| Crystal | Symmetry | Theory | Remark | Result |
|---|---|---|---|---|
| scandium indium nitride (Sc$_2$InN) | P6$_3$/mmc, #194 | DFT-PBEsol | - | bulk modulus 109 GPa |
| intermetallic Zr$_4$RhCu | Cmmm, #65 | DFT-PBEsol | without LO-TO splitting | top optical phonon 230 cm⁻¹ |
| MgAg2SiSe4 | Pmn21 | DFT-HSE06 | without LO-TO splitting | top optical phonon 437 cm⁻¹ |
| calcium iridium rhodium oxide (CaIrRhO$_6$) | P312, #149 | DFT-r2SCAN | - | calculated band gap 0.00 eV |